Simulation summary

At the rev-vdW-DF2//r2SCAN+rVV10 level, the reaction N-H* + VO(OiPr)3 → N-VO(OiPr)2* + iPrOH (first ligand exchange) on β-Si₃N₄(0001) with mixed NH₂ (6.0 per nm²) and NH (6.0 per nm²) termination (1.50 nm² surface cell) (remark: r2SCAN+rVV10 missed its lab check on barriers) shows a transition-state energy relative to the adsorbed state of 1.14 eV, a TS energy vs. separated reactants of 0.32 eV, a backward barrier from the adsorbed products of 0.76 eV and an overall energy barrier including desorption (largest rise from any state to a later one) of 1.14 eV.
At the HSE06-D3(BJ)//r2SCAN+rVV10 level, the reaction GeCl2(g) + H* → GeHCl2* (insertion in a surface bond) at a surface Si atom on H-covered Si(111) (1.15 nm² cell) (remark: not checked against measurements) shows a transition-state energy relative to the adsorbed state of 1.09 eV, a TS energy vs. separated reactants of 0.50 eV, a reverse barrier of 1.66 eV and an overall kinetic barrier (largest cumulative energy climb between any state and a later one) of 1.09 eV.
According to rev-vdW-DF2//r2SCAN+rVV10, the etch step (*Ge)2(*GeH)Ge(OH) + H2O(g) + H2O(g) → (*Ge)(*GeH)Ge(OH)2 + *GeH + H2O(g) (H2O breaking the Ge-Ge back bond, with a second H2O as the proton's relay) on Ge(100)-(2×1), with one H on each dimer atom (1.28 nm² cell) (remark: r2SCAN+rVV10 missed its lab check on barriers) has an intrinsic activation barrier (referenced to the adsorbed reactants) of 1.80 eV, an E_TS (relative to separated reactants) of 0.88 eV and a backward barrier from the surface-bound products of 0.87 eV.
At the HSE06-D3(BJ)//r2SCAN+rVV10 level, the reaction O-SiH(NMe2)2* + tBuOH → O-SiH(NMe2)(OtBu)* + HNMe2 (co-reactant's ligand exchange; following O-H* + SiH(NMe2)3 → O-SiH(NMe2)2* + HNMe2; the grafted Si is bonded to one O of the surface) on α-cristobalite SiO₂(101) surface with 4.9 single silanol groups/nm² (1.63 nm² supercell) (remark: r2SCAN+rVV10 missed its lab check on barriers; a higher saddle may lie on the way) shows a transition-state energy above the adsorbed reactants of 1.36 eV, an energy of the transition state with respect to the infinitely separated reactants of 0.48 eV, a backward activation energy from the adsorbed product complex of 1.28 eV and an overall energy barrier including desorption (largest rise from any state to a subsequent one) of 1.36 eV.
According to rev-vdW-DF2//r2SCAN+rVV10, the etch step (*Ge)(*Si)SiCl2 + HCl(g) → (*Ge)SiCl3 + *SiH (HCl breaking the Si-Si back bond; once the site has reacted with 1 HCl) on Si₀.₅Ge₀.₅(100)-(2×1):Cl (one Cl per dimer atom) (1.22 nm² surface cell) (remark: r2SCAN+rVV10 missed its lab check on barriers; includes the strain of a crowded layer; one random arrangement of the alloy; other bonds change too) has an intrinsic activation barrier (referenced to the adsorbed reactants) of 1.47 eV, an E_TS (relative to separated reactants) of 1.31 eV, a reverse barrier of 1.99 eV and an E_a,overall (largest value of later-state energy minus earlier-state energy) of 1.47 eV.
At the rev-vdW-DF2//r2SCAN+rVV10 level, the reaction B(C2H5)3(g) + NH2* → NH(B(C2H5)2)* + C2H6(g) (exchange with a surface group; the two bonds swap partners) at a surface Ga atom on otherwise hydrogen-covered GaN(0001) surface (H-covered to 0.75 monolayer, next to an H-covered Ga, 1.05 nm² periodic surface cell) (remark: not checked against measurements; the surface rearranged as it relaxed) shows an activation energy from an intermediate of 1.58 eV, a TS energy vs. separated reactants of -0.13 eV and a backward barrier from the adsorbed products of 1.19 eV.